Im-3m Ta(100) with an I-42m Zr3GeO8(001) overlayer by r2SCAN+rVV10 (remark: this method missed its lab check) -> film-normal component of the film material's bulk static dielectric tensor 15.7, bulk electronic dielectric constant of the film material normal to the interface 4.56
TiRh3 on a Si(110) substrate by r²SCAN -> interfacial energy -1.28 J/m²
P63/mmc Zr(0001) contact to I41/a SrWO4(101) by r2SCAN+rVV10 with HSE06 band edges (remark: this method failed a lab check: a barrier's change between two metals on one substrate) -> electron injection barrier 0.87 eV, hole injection barrier 5.08 eV
Fm-3m NaCl(110) on R-3m BaGeF6(11-20) by r2SCAN+rVV10 -> work per unit area to separate the interface into two free surfaces 0.29 J/m², smallest cross-interface atomic separation 2.33 angstrom, interface dipole potential step ΔV -0.02 eV
Se in place of Ge at the interface of PdGe(001) on Ge(111), 1.2×10¹⁴ per cm² by HSE (remark: an idealized interface; the same calculation in r2SCAN failed its lab check) -> Schottky barrier height for electrons, φ_Bn 0.52 eV, Schottky barrier height for holes 0.23 eV
a-ZrO2 with a crystalline MgMo metal gate, interfacial oxygen 2 nm⁻² by r2SCAN with HSE06 band edges (remark: a learned potential made the glass; doubtful) -> hole injection barrier 4.281 eV
Sb(0001) on Ta2O5(100) (B-type pentoxide structure) by r2SCAN+rVV10 with HSE06 band edges -> electron injection barrier 0.49 eV
Al0.25Ga0.75N/GaN(0001) heterojunction by r²SCAN -> valence band offset E_v(Al0.25Ga0.75N) − E_v(GaN) -0.21 eV, conduction band offset E_c(Al0.25Ga0.75N) − E_c(GaN) 0.32 eV
Pmc21 AlInN2(010) [wurtzite (10-10)] with an I41/amd NbBO4(100) overlayer by r2SCAN+rVV10 -> work per unit area to separate the interface into two free surfaces 1.04 J/m², smallest cross-interface atomic separation 1.91 angstrom, interface dipole potential step ΔV 1.09 eV
Pm-3m NdB6(111) with a P21/m TaSe3(10-1) overlayer by r2SCAN+rVV10 -> work per unit area to separate the interface into two free surfaces 0.48 J/m², smallest cross-interface atomic separation 2.16 angstrom, contact potential 0.98 eV
film of a-Al0.5Zr0.5O1.27N0.32 on 1L MoTe2 by r2SCAN with hybrid band edges (remark: a learned potential made the glass; this method failed its lab check) -> electron barrier height 1.248 eV, hole barrier height 2.30 eV
film of a-GeSiO4 on GaN by r2SCAN with hybrid band edges (remark: a learned potential made the glass) -> hole barrier height 2.987 eV
P42/nmc HfO2(100)/R-3m SrZrN2(10-14) stack by r2SCAN+rVV10 with HSE06 band edges -> valence band offset E_v(HfO2) − E_v(SrZrN2) -2.22 eV, conduction band offset E_c(HfO2) − E_c(SrZrN2) 2.93 eV
Fm-3m ScAs(100) on I-42d AgGaS2(110) by r2SCAN+rVV10 -> smallest cross-interface atomic separation 2.45 angstrom, interface dipole potential step ΔV -0.82 eV
R-3c AlF3(01-12) with a P-6m2 TaN(11-20) overlayer by r2SCAN+rVV10 -> smallest cross-interface atomic separation 2.12 angstrom, interface dipole potential step ΔV -1.48 eV
Pd3B on a GaN(10-10) substrate by r²SCAN -> interfacial energy 1.53 J/m²
NiAl(110) on MgAl2O4(001) (spinel structure) by r2SCAN+rVV10 (remark: this method failed a lab check: a work of adhesion's change between two substrates) -> reversible work per unit area to separate the interface into two free surfaces 0.59 J/m², adhesion energy W_ad (capped at twice the metal's surface energy) 0.59 J/m², equilibrium contact angle 135 deg
bilayer CrCuP2Se6 by r2SCAN+rVV10 -> k_n 49.6 GPa/nm, interlayer shear force constant per unit area 11.1 GPa/nm, interlayer gap measured between outermost atom centers 3.397 angstrom
2D heterostructure PdS2/MoTeSe by HSE06 with r2SCAN's spin-orbit shift -> calculated energy gap of MoTeSe 1.592 eV, calculated energy gap of PdS2 2.214 eV
BAs in F-43m by r²SCAN (remark: a coarse k-mesh leaves it low) -> dielectric constant ε(∞) 9.2
film of a-Al0.8Ti0.2O1.6 on 4H-SiC by dielectric-dependent PBE0 (remark: a learned potential made the glass) -> calculated dielectric film band gap (E_g) 6.310 eV
ZrNi on an AlP(001) substrate by r²SCAN -> interfacial energy -0.33 J/m²
F-43m AlAs(110)/Fd-3m Si(110) stack by r2SCAN+rVV10 with HSE06 band edges (remark: this method missed its lab check) -> conduction band offset E_c(AlAs) − E_c(Si) 0.31 eV
Fm-3m TmN(100)/P42/mnm SnO2(100) stack by r2SCAN+rVV10 with HSE06 band edges (remark: 4f levels left out) -> valence band offset E_v(TmN) − E_v(SnO2) 3.16 eV, conduction band offset E_c(TmN) − E_c(SnO2) 1.24 eV